Computed values

underdense amorphous InGaZnO4 of density 5.24 g/cm³, O atom (bonded to 2 In and 1 Ga; 3.11 Å from the defect) at an O vacancy holding one H (charge +1; as H on metal; the missing O was bonded to 1 In, 1 Ga and 1 Zn; nearest metals Ga at 1.6 Å, Zn at 2.1 Å, In at 2.5 Å, Zn at 3.0 Å and In at 3.6 Å)
functional: DFT-r2SCAN
remark: such values missed their lab check; a learned potential made the glass
quadrupole coupling C_Q of ¹⁷O: 5.54 MHz
field-gradient asymmetry η: 0.31

amorphous indium gallium zinc oxide with an atomic ratio of In:Ga:Zn = 2:1:1, O atom (bonded to 1 In, 1 Ga and 1 Zn; 3.01 Å from the defect) at an O vacancy holding one H (charge -1; as H on metal; the missing O was bonded to 1 Ga and 2 Zn; nearest metals Zn at 1.6 Å, Ga at 1.6 Å, Zn at 2.2 Å, Zn at 2.6 Å and In at 3.3 Å)
functional: HSE06 on r²SCAN geometries
remark: such values missed their lab check; a learned potential made the glass; the structure isn't a minimum in HSE06; it may ionize in a larger cell; metals trap two of the electrons, and in HSE06 such forms are almost never as stable as charge +1
quadrupole coupling C_Q of ¹⁷O: 4.28 MHz

amorphous In-Ga-Zn oxide (In:Ga:Zn = 2:1:2), O atom (bonded to 2 In and 2 Zn; 3.20 Å from the defect) at an O vacancy (charge +2; the missing O was bonded to 2 Ga and 1 Zn; nearest metals Zn at 2.1 Å, Ga at 2.3 Å, Ga at 2.8 Å, Zn at 3.1 Å and In at 3.1 Å)
functional: LAK on r²SCAN geometries
remark: such values missed their lab check; a learned potential made the glass
quadrupole coupling C_Q of ¹⁷O: -2.86 MHz

In2O3 (amorphous), O atom (bonded to 4 In at 2.13 to 2.37 Å), defect-free, quenched sample 2
functional: HSE06 on r²SCAN geometries
remark: such values missed their lab check; a learned potential made the glass
quadrupole coupling C_Q of ¹⁷O: 1.14 MHz

amorphous In-Ga-Zn oxide (In:Ga:Zn = 4:2:3), O atom (bonded to 1 In and 1 Ga; to 2 In and 1 Ga without the defect; 3.20 Å from the defect) at an O vacancy (charge 0; the missing O was bonded to 1 In and 2 Ga; nearest metals Ga at 1.5 Å, In at 1.7 Å, Ga at 2.9 Å, In at 3.0 Å and Zn at 3.2 Å)
functional: DFT-r2SCAN
remark: such values missed their lab check; a learned potential made the glass
quadrupole coupling C_Q of ¹⁷O: 5.19 MHz
field-gradient asymmetry η: 0.70

amorphous Ga-Zn oxide (Ga:Zn = 1:2), O atom (of a hydroxyl; neighbours Zn at 2.02 Å (which has 4 O), Zn at 2.05 Å (5 O); H at 0.971 Å; 0.97 Å from the defect) at an O vacancy holding two H (charge +2; as one H on metal and a hydroxyl; the missing O was bonded to 1 Ga and 3 Zn; nearest metals Ga at 1.9 Å, Zn at 1.9 Å, Zn at 2.1 Å, Zn at 2.8 Å and Zn at 3.3 Å)
functional: LAK on r²SCAN geometries
remark: such values missed their lab check; a learned potential made the glass
quadrupole coupling C_Q of ¹⁷O: -6.55 MHz
field-gradient asymmetry η: 0.17

amorphous indium gallium zinc oxide with an atomic ratio of In:Ga:Zn = 2:2:1, O atom (bonded to 1 Ga and 2 Zn at 1.84 to 1.95 Å), defect-free, quenched sample 5
functional: HSE06 on r²SCAN geometries
remark: such values missed their lab check; a learned potential made the glass; the sign means little, as η is near 1
quadrupole coupling C_Q of ¹⁷O: -3.64 MHz

amorphous indium gallium zinc oxide with an atomic ratio of In:Ga:Zn = 1:4:1, O atom (bonded to 3 Ga; 3.17 Å from the defect) at an O vacancy holding one H (charge +1; as H on metal; the missing O was bonded to 1 In and 2 Ga; nearest metals Zn at 2.0 Å, In at 2.3 Å, Ga at 2.7 Å, Ga at 3.1 Å and Ga at 3.4 Å)
functional: DFT-r2SCAN
remark: such values missed their lab check; a learned potential made the glass; includes a lasting rearrangement of the glass
quadrupole coupling C_Q of ¹⁷O: 6.51 MHz
field-gradient asymmetry η: 0.06

amorphous indium gallium zinc oxide with an atomic ratio of In:Ga:Zn = 1:1:4, O atom (bonded to 1 Ga and 3 Zn at 1.87 to 2.16 Å), defect-free, quenched sample 3
functional: r²SCAN with semicore states
remark: such values missed their lab check; a learned potential made the glass; the sign means little, as η is near 1
quadrupole coupling C_Q of ¹⁷O: 2.46 MHz

amorphous indium gallium zinc oxide with an atomic ratio of In:Ga:Zn = 5:1:6, O atom (of a hydroxyl; neighbours Zn at 2.03 Å (which has 4 O), In at 2.16 Å (5 O); H at 1.018 Å; 1.02 Å from the defect) at interstitial H (charge -1; as a hydroxyl; nearest metals Zn at 2.3 Å, In at 2.6 Å, In at 2.8 Å, Zn at 2.9 Å and In at 2.9 Å)
functional: HSE06 on r²SCAN geometries
remark: such values missed their lab check; a learned potential made the glass; it may ionize in a larger cell; metals trap two of the electrons, and in HSE06 such forms are almost never as stable as charge +1
quadrupole coupling C_Q of ¹⁷O: -2.80 MHz
field-gradient asymmetry η: 0.41

amorphous In-Ga-Zn oxide (In:Ga:Zn = 1:3:6), O atom (bonded to 2 Ga and 1 Zn; 3.45 Å from the defect) at an O vacancy (charge +2; the missing O was bonded to 1 In and 2 Zn; nearest metals In at 2.3 Å, Zn at 2.6 Å, Zn at 2.9 Å, Zn at 2.9 Å and Zn at 3.1 Å)
functional: HSE06 on r²SCAN geometries
remark: such values missed their lab check; a learned potential made the glass
quadrupole coupling C_Q of ¹⁷O: 4.93 MHz

amorphous indium gallium zinc oxide with an atomic ratio of In:Ga:Zn = 3:1:2, O atom (bonded to 3 In and 1 Zn at 2.00 to 2.27 Å), defect-free, quenched sample 1
functional: DFT-r2SCAN
remark: such values missed their lab check; a learned potential made the glass
quadrupole coupling C_Q of ¹⁷O: -1.73 MHz
field-gradient asymmetry η: 0.59

amorphous indium gallium zinc oxide with an atomic ratio of In:Ga:Zn = 1:2:1, O atom (bonded to 1 In, 1 Ga and 1 Zn at 1.82 to 2.20 Å), defect-free, quenched sample 2
functional: r²SCAN with semicore states
remark: such values missed their lab check; a learned potential made the glass
quadrupole coupling C_Q of ¹⁷O: 5.23 MHz

amorphous indium gallium zinc oxide with an atomic ratio of In:Ga:Zn = 1:1:2, O atom (bonded to 1 In and 3 Zn; 3.49 Å from the defect) at an O vacancy holding one H (charge -1; as H on metal; the missing O was bonded to 1 Ga and 2 Zn; nearest metals Zn at 1.6 Å, Zn at 1.9 Å, Ga at 2.0 Å, Zn at 2.9 Å and Ga at 3.3 Å)
functional: LAK on r²SCAN geometries
remark: such values missed their lab check; a learned potential made the glass; it may ionize in a larger cell; metals trap two of the electrons, and in HSE06 such forms are almost never as stable as charge +1
quadrupole coupling C_Q of ¹⁷O: -2.86 MHz

amorphous indium gallium zinc oxide with an atomic ratio of In:Ga:Zn = 1:3:2, O atom (bonded to 1 In and 2 Ga at 1.86 to 2.05 Å), defect-free, quenched sample 5
functional: HSE06 on r²SCAN geometries
remark: such values missed their lab check; a learned potential made the glass
quadrupole coupling C_Q of ¹⁷O: 4.92 MHz

amorphous In-Zn-O with In:Zn = 1:5, O atom (bonded to 1 In and 3 Zn; 3.94 Å from the defect) at an O vacancy (charge 0; the missing O was bonded to 3 In; nearest metals In at 1.8 Å, In at 1.9 Å, In at 2.3 Å, Zn at 3.1 Å and Zn at 3.2 Å)
functional: LAK on r²SCAN geometries
remark: such values missed their lab check; a learned potential made the glass
quadrupole coupling C_Q of ¹⁷O: -2.67 MHz